Computed values

Crystal & Symmetry & Case & Theory & Remark & Defect formation energy [eV] \\
\hline
ScLa3Mg4 & P4/mmm & neutral La_{Mg} defect (9-fold site), relative to the pure elements, supercell of 32 atoms & AM05 & doubtful: it includes the strain energy of another functional's geometry & 0.54 \\
ordered WS0.5Se1.5 & Imm2 & neutral W_{i} defect, relative to the pure elements, supercell of 24 atoms & r2SCAN & doubtful: it includes the strain energy of another functional's geometry & 4.76 \\
CuPt6Zr & P4/mmm & neutral V_{Zr} defect, relative to the pure elements, supercell of 32 atoms & HSE06 & doubtful: it includes the strain energy of another functional's geometry & 6.16 \\
MnTlCs2Cl6 & Fm-3m & neutral V_{Mn} defect, relative to the pure elements, supercell of 40 atoms & r²SCAN-L & doubtful: it includes the strain energy of another functional's geometry & 3.84 \\